DFT results

optB88-vdW on rev-vdW-DF2 geometries gives an ordered monolayer of the silanetriol C8H20O3Si (O-H* + R-Si(OH)3 → O-Si(OH)2R* + H2O, R = octyl) on Si(111), with one OH on each top Si atom (3.91 molecules per nm², 2 per cell) (remark: not checked against measurements; the silanes aren't cross-linked) a reaction energy per molecule (from the uncoated surface and the gas, negative if favourable) of -1.78 eV. BEEF-vdW on rev-vdW-DF2 geometries gives an ordered monolayer of C6H6O (R-OH → RO* + H*, R = phenyl, H* on a surface anion) on unpassivated (110) face of rutile-structured TiO2 (2.61 molecules per square nanometre, with 1 in the computational cell) (remark: not checked against measurements; sensitive to the slab's thickness) a reaction energy per molecule (from the uncoated surface and the gas, negative if favourable) of -1.02 eV. BEEF-vdW on rev-vdW-DF2 geometries gives an ordered monolayer of the phosphonic acid C2H7O3P (R-PO(OH)2 → RPO3H* + ½ H2, R = ethyl) on clean Ag(111) (3.47 molecules per square nanometre, with 1 in the computational cell) (remark: not checked against measurements) a reaction energy per molecule (from the uncoated surface and the gas, negative if favourable) of -0.81 eV and a work function of the uncoated surface of 4.68 eV. BEEF-vdW on rev-vdW-DF2 geometries gives an ordered monolayer of the thiol C11H22S (R-SH → RS* + ½ H2, R = undec-10-enyl) on clean Ir(111) (5.24 molecules per square nanometre, with 1 in the computational cell) (remark: not checked against measurements; a thicker slab probably binds a little more strongly) a reaction energy per molecule (from the uncoated surface and the gas, negative if favourable) of -1.89 eV. r2SCAN+rVV10 on rev-vdW-DF2 geometries gives an ordered monolayer of the carboxylic acid C5H10O2 (R-COOH → RCOO* + H*, R = butyl, H* on a surface anion) on unpassivated (110) face of rutile-structured SnO2 (4.66 molecules per square nanometre, with 2 in the computational cell) (remark: not checked against measurements; sensitive to the slab's thickness; not every molecule is bonded to the surface; protons moved, so the layer isn't quite the equation's product) a reaction energy per molecule (from the uncoated surface and the gas, negative if favourable) of -2.30 eV. r2SCAN+rVV10 on rev-vdW-DF2 geometries predicts that an ordered monolayer of the sulfonic acid C6H6O3S (R-SO3H → RSO3* + ½ H2, R = phenyl) on clean Ru(0001) (3.97 molecules per square nanometre, with 2 in the computational cell) (remark: not checked against measurements) has a reaction energy per molecule (from the uncoated surface and the gas, negative if favourable) of -2.45 eV and a work function of the uncoated surface of 5.17 eV. r2SCAN+rVV10 on rev-vdW-DF2 geometries gives an ordered monolayer of the phosphonic acid C6H7O3P (R-PO(OH)2 → RPO3* + H2, R = phenyl) on clean Al(111) (4.15 molecules per square nanometre, with 2 in the computational cell) (remark: not checked against measurements; a thicker slab binds a little more weakly) a reaction energy per molecule (from the uncoated surface and the gas, negative if favourable) of -3.68 eV. r2SCAN+rVV10 on rev-vdW-DF2 geometries gives an ordered monolayer of the thiol C6H6S (R-SH → RS* + H*, R = phenyl, H* on a surface anion) on adsorbate-free β-phase Ga2O3(010) (1.46 molecules per square nanometre, with 1 in the computational cell) (remark: not checked against measurements; the uncoated surface has a lower, rebuilt form) a reaction energy per molecule (from the uncoated surface and the gas, negative if favourable) of -3.15 eV. optB88-vdW on rev-vdW-DF2 geometries gives an ordered monolayer of the thiol C11H24S (R-SH → RS* + ½ H2, R = undecyl) on clean Ni(111) (5.5 molecules per square nanometre, with 2 in the computational cell) (remark: not checked against measurements) a reaction energy per molecule (from the uncoated surface and the gas, negative if favourable) of -2.85 eV. BEEF-vdW on rev-vdW-DF2 geometries predicts that an ordered monolayer of the aminosilane C11H19NSi (O-H* + R-SiMe2(NMe2) → O-SiMe2R* + HNMe2, R = benzyl) on 4H-SiC(0001):OH, with a 1:1 ratio of OH to top-layer Si atoms (2.44 molecules per square nanometre, with 1 in the computational cell) (remark: not checked against measurements; on the hexagonally stacked one of this polytype's two terraces) has a reaction energy per molecule (from the uncoated surface and the gas, negative if favourable) of -0.06 eV. optB88-vdW on rev-vdW-DF2 geometries gives an ordered monolayer of the thiol C6HF5S (R-SH → RS* + H*, R = pentafluorophenyl, H* on a surface anion) on adsorbate-free monoclinic HfO2(001) surface (3.79 molecules per square nanometre, with 2 in the computational cell) (remark: not checked against measurements; the surface may rebuild to a lower form) a reaction energy per molecule (from the uncoated surface and the gas, negative if favourable) of -1.94 eV. BEEF-vdW on rev-vdW-DF2 geometries gives an ordered monolayer of the phosphonic acid C18H39O3P (R-PO(OH)2 → RPO3H* + H*, R = octadecyl, H* on a surface anion) on uncoated AlN(10-10) substrate (4.32 molecules per square nanometre, with 2 in the computational cell) (remark: not checked against measurements; protons moved, so the layer isn't quite the equation's product; the molecules pull a cation off the surface, and may etch it) a reaction energy per molecule (from the uncoated surface and the gas, negative if favourable) of -6.37 eV. rev-vdW-DF2 predicts that an ordered monolayer of C6H6O (R-OH → RO* + ½ H2, R = phenyl) on uncoated RuAl(110) substrate (3.99 molecules per square nanometre, with 2 in the computational cell) (remark: not checked against measurements; r2SCAN+rVV10's magnetism here may be an artefact) has a reaction energy per molecule (from the uncoated surface and the gas, negative if favourable) of -1.34 eV, a reaction energy per area (from the uncoated surface and the gas, negative if favourable) of -5.3 eV/nm² and a work function of the uncoated surface of 4.94 eV. rev-vdW-DF2 predicts that an ordered monolayer of the sulfonic acid C18H38O3S (R-SO3H → RSO3* + H*, R = octadecyl, H* on a surface anion) on uncoated GaN(10-10) substrate (3.04 molecules per square nanometre, with 1 in the computational cell) (remark: not checked against measurements) has a reaction energy per molecule (from the uncoated surface and the gas, negative if favourable) of -5.16 eV and a reaction energy per area (from the uncoated surface and the gas, negative if favourable) of -15.7 eV/nm². r2SCAN+rVV10 on rev-vdW-DF2 geometries gives an ordered monolayer of the thiol C12H26S (R-SH → RS* + H*, R = dodecyl, H* on a surface anion) on bare tetragonal SrTiO3(001), SrO-ended (3.3 molecules per square nanometre, with 1 in the computational cell) (remark: not checked against measurements) a reaction energy per molecule (from the uncoated surface and the gas, negative if favourable) of -2.39 eV. BEEF-vdW on rev-vdW-DF2 geometries gives an ordered monolayer of the thiol C12H26S (R-SH → RS* + ½ H2, R = dodecyl) on uncoated TiC(100) substrate (3.57 molecules per square nanometre, with 1 in the computational cell) (remark: not checked against measurements) a reaction energy per molecule (from the uncoated surface and the gas, negative if favourable) of -1.22 eV and a work function of the uncoated surface of 4.66 eV. BEEF-vdW on rev-vdW-DF2 geometries gives an ordered monolayer of the phosphonic acid C4H11O3P (R-PO(OH)2 → RPO3H* + H*, R = butyl, H* on a surface anion) on α-Al2O3 (surface orientation (1-102), no adsorbates) (2.74 molecules per square nanometre, with 2 in the computational cell) (remark: not checked against measurements; protons moved, so the layer isn't quite the equation's product) a reaction energy per molecule (from the uncoated surface and the gas, negative if favourable) of -3.72 eV. BEEF-vdW on rev-vdW-DF2 geometries predicts that an ordered monolayer of the thiol C6H6S (R-SH → RS* + ½ H2, R = phenyl) on bare (001) face of tetragonal W2N adopting the β-Mo2N structure (3.64 molecules per square nanometre, with 2 in the computational cell) (remark: not checked against measurements; the uncoated surface has a lower, rebuilt form; a ring has leant over, and binds through its carbons) has a reaction energy per molecule (from the uncoated surface and the gas, negative if favourable) of -1.97 eV. rev-vdW-DF2 predicts that an ordered monolayer of the thiol C11H22S (R-SH → RS* + ½ H2, R = undec-10-enyl) on uncoated TiN(100) substrate (3.2 molecules per square nanometre, with 2 in the computational cell) (remark: not checked against measurements) has a reaction energy per molecule (from the uncoated surface and the gas, negative if favourable) of -2.00 eV, a reaction energy per area (from the uncoated surface and the gas, negative if favourable) of -6.4 eV/nm² and a work function of the uncoated surface of 3.18 eV. rev-vdW-DF2 predicts that an ordered monolayer of the carboxylic acid C12H25NO2 (R-COOH → RCOO* + H*, R = 11-aminoundecyl, H* on a surface anion) on clean wurtzite ZnO(10-10) slab (3.98 molecules per square nanometre, with 2 in the computational cell) (remark: not checked against measurements) has a reaction energy per molecule (from the uncoated surface and the gas, negative if favourable) of -2.93 eV and a reaction energy per area (from the uncoated surface and the gas, negative if favourable) of -11.7 eV/nm². r2SCAN+rVV10 on rev-vdW-DF2 geometries predicts that an ordered monolayer of the thiol C7H8S (R-SH → RS* + ½ H2, R = benzyl) on clean Cu(100) (4.51 molecules per square nanometre, with 2 in the computational cell) (remark: not checked against measurements; without the metal adatoms that real thiolates bind) has a reaction energy per molecule (from the uncoated surface and the gas, negative if favourable) of -2.11 eV. optB88-vdW on rev-vdW-DF2 geometries predicts that an ordered monolayer of the amine C10H6F17N (R-NH2 → RNH2*, R = 1H,1H,2H,2H-perfluorodecyl) on clean Ta(110) (3.72 molecules per square nanometre, with 2 in the computational cell) (remark: not checked against measurements) has a reaction energy per molecule (from the uncoated surface and the gas, negative if favourable) of -2.20 eV. rev-vdW-DF2 predicts that an ordered monolayer of the phosphonic acid C4H11O3P (R-PO(OH)2 → RPO3* + H2, R = butyl) on clean Pt(111) (5 molecules per square nanometre, with 1 in the computational cell) (remark: not checked against measurements) has a reaction energy per molecule (from the uncoated surface and the gas, negative if favourable) of -0.07 eV, a reaction energy per area (from the uncoated surface and the gas, negative if favourable) of -0.4 eV/nm² and a work function of the uncoated surface of 5.99 eV. BEEF-vdW on rev-vdW-DF2 geometries predicts that an ordered monolayer of the alcohol C10H5F17O (R-OH → RO* + H*, R = 1H,1H,2H,2H-perfluorodecyl, H* on a surface anion) on bare monoclinic ZrO2(001) (2.48 molecules per nm², 2 per cell) (remark: not checked against measurements; the surface may rebuild to a lower form) has a reaction energy per molecule (from the uncoated surface and the gas, negative if favourable) of -2.35 eV. BEEF-vdW on rev-vdW-DF2 geometries predicts that an ordered monolayer of the alcohol C12H26O (R-OH → RO* + ½ H2, R = dodecyl) on clean Au(111) (5.49 molecules per square nanometre, with 2 in the computational cell) (remark: not checked against measurements; without the herringbone reconstruction) has a reaction energy per molecule (from the uncoated surface and the gas, negative if favourable) of 0.51 eV and a work function of the uncoated surface of 5.37 eV. r2SCAN+rVV10 on rev-vdW-DF2 geometries gives an ordered monolayer of the thiol C4H10S (R-SH → RS* + ½ H2, R = butyl) on clean Ti(0001) (5.39 molecules per square nanometre, with 2 in the computational cell) (remark: not checked against measurements; r2SCAN+rVV10's magnetism here may be an artefact; without spin, though the layer may be magnetic) a reaction energy per molecule (from the uncoated surface and the gas, negative if favourable) of -3.28 eV. BEEF-vdW on rev-vdW-DF2 geometries gives an ordered monolayer of the thiol C11H24S (R-SH → RS* + ½ H2, R = undecyl) on uncoated NiAl(110) substrate (3.46 molecules per square nanometre, with 2 in the computational cell) (remark: not checked against measurements) a reaction energy per molecule (from the uncoated surface and the gas, negative if favourable) of -1.63 eV and a work function of the uncoated surface of 4.89 eV. BEEF-vdW on rev-vdW-DF2 geometries predicts that an ordered monolayer of the alkene C8H7F9 (Ge-H* + R-CH=CH2 → Ge-CH2CH2R*, R = 1H,1H,2H,2H-perfluorohexyl) on (100)-oriented germanium (2x1 reconstruction, each dimer atom passivated by one hydrogen atom) (3.13 molecules per square nanometre, with 2 in the computational cell) (remark: not checked against measurements) has a reaction energy per molecule (from the uncoated surface and the gas, negative if favourable) of -1.63 eV. BEEF-vdW on rev-vdW-DF2 geometries gives an ordered monolayer of the phosphonic acid C6H7O3P (R-PO(OH)2 → RPO3H* + ½ H2, R = phenyl) on clean Nb(110) (3.72 molecules per square nanometre, with 2 in the computational cell) (remark: not checked against measurements; a ring has leant over, and binds through its carbons; a proton has passed between the heads, so the equation gives their average form) a reaction energy per molecule (from the uncoated surface and the gas, negative if favourable) of -2.77 eV. optB88-vdW on rev-vdW-DF2 geometries predicts that an ordered monolayer of the sulfonic acid C18H38O3S (R-SO3H → RSO3* + ½ H2, R = octadecyl) on clean Rh(111) (3.22 molecules per square nanometre, with 1 in the computational cell) (remark: not checked against measurements) has a reaction energy per molecule (from the uncoated surface and the gas, negative if favourable) of -3.23 eV.